Simulation summary

We ran r2SCAN+rVV10 on the reaction [C2H5S]* + HfCl4 → Cl* + [C2H5S]HfCl3 at a full inhibitor layer of ethanethiol (bound by EtSH → C2H5S* + ½ H2; 6.1 per nm²) on clean copper (111) surface (1.48 nm² periodic slab model) and found that its reacting Hf-S distance at the transition state is 2.73 Å, its reacting Hf-Cl distance at the transition state is 3.09 Å and its reacting Cl-Cu distance at the transition state is 2.90 Å.
We ran r2SCAN+rVV10 on the reaction [C4H9S]* + HfCl4 → Cl* + [C4H9S]HfCl3* at a full inhibitor layer of butanethiol (bound by BuSH + OH* → C4H9S* + H2O; 3.1 per nm²), less one molecule per cell, on a-Ta₂O₅ with a surface OH coverage of 4.7 per nm² (1.27 nm² periodic slab model) (remark: an unconfirmed saddle; one patch of a glass that a learned potential made; the slab has a lower form) and found that its reacting Hf-S distance at the transition state is 2.64 Å, its reacting Cl-Ta distance at the transition state is 2.37 Å, its reacting Hf-Cl distance at the transition state is 3.58 Å and its reacting S-Ta distance at the transition state is 2.54 Å.
When the reaction [C4H9S]* + HfCl4 → Cl* + [C4H9S]HfCl3 at a full inhibitor layer of butanethiol (bound by BuSH → C4H9S* + ½ H2; 6.1 per nm²) on clean cobalt (0001) surface (1.47 nm² periodic slab model) is calculated with r2SCAN+rVV10 (remark: an inhibitor lifts off the surface, over an unknown barrier; an unconfirmed saddle), the reacting Hf-S distance at the transition state is 2.38 Å, the reacting Hf-Cl distance at the transition state is 3.34 Å and the reacting Cl-Co distance at the transition state is 2.45 Å.
When the reaction [CH3S]* + HfCp(NMe2)3 → NMe2* + [CH3S]Hf(C5H5)(NMe2)2 (HfCp(NMe2)3 = (cyclopentadienyl)tris(dimethylamido)hafnium) at a full inhibitor layer of methanethiol (bound by MeSH + OH* → CH3S* + H2O; 3.3 per nm²), less one molecule per cell, on a-HfO₂ with a surface OH coverage of 6.7 per nm² (1.19 nm² periodic slab model) is calculated with r2SCAN+rVV10 (remark: one patch of a glass that a learned potential made), the reacting Hf-S distance at the transition state (shorter of two) is 2.53 Å, the reacting Hf-S distance at the transition state (longer of two) is 2.85 Å, the reacting N-Hf distance at the transition state (shorter of two) is 2.19 Å and the reacting N-Hf distance at the transition state (longer of two) is 3.12 Å.